* F-Si(111) surface with each top Si atom singly terminated, etch step Cl2(g) → Cl (on a further Si) + Cl (on a further Si), with the surface's Si-Si and Si-Si parted, and Si-F formed (the first reaction of Cl2 near the Si-Si back bond of (*Si)SiF3; once the site has reacted with 2 F2), 1.15 nm² surface cell: RPBE//r2SCAN+rVV10 (remark: r2SCAN+rVV10 missed its lab check on barriers; an adsorbed atom starts beneath the surface; another bond may react more easily) activation energy from the adsorbed state 1.74 eV, ΔETS vs. isolated reactants 1.89 eV, overall forward barrier (maximum energy rise between any two states in reaction order) 1.89 eV
* alpha-cristobalite SiO2 (101) surface, single silanol coverage 4.9 /nm², reaction O-Cu(dmap)* + HCOOH → O-Cu(O2CH)* + Hdmap (co-reactant's ligand exchange; following O-H* + Cu(dmap)2 → O-Cu(dmap)* + Hdmap; the grafted Cu is bonded to one O and one OH of the surface; dmap = 1-dimethylamino-2-propoxo), 1.63 nm² surface cell: rev-vdW-DF2//r2SCAN+rVV10 (remark: r2SCAN+rVV10 missed its lab check on barriers; a barrierless path may exist; the reference surface relaxed to a lower form) activation energy from the adsorbed state 0.15 eV, energy of the transition state above the separated reactants -0.68 eV
* (2×1)-reconstructed Ge(100) surface with each dimer atom capped by a single Cl, etch step (*Ge)2(*GeCl)GeCl + H2O(g) → (*Ge)2GeCl(OH) + *GeHCl (H2O breaking the Ge-Ge dimer bond), 1.28 nm² surface cell: HSE06-D3(BJ)//r2SCAN+rVV10 with a ωB97M-V cluster correction (remark: r2SCAN+rVV10 missed its lab check on barriers) activation energy from the adsorbed state 1.54 eV, overall forward barrier (maximum energy rise between any two states in reaction order) 1.54 eV
* bare β-Si3N4(0001), reaction ZrCp(NMe2)3 → Zr(C5H5)(NMe2)2* + NMe2* (dissociative adsorption), 1.50 nm² cell: HSE06-D3(BJ)//r2SCAN+rVV10 (remark: r2SCAN+rVV10 missed its lab check on barriers) activation energy from the adsorbed state 1.22 eV, ΔETS (vs. separated reactants) -5.74 eV, Ea (reverse) 0.40 eV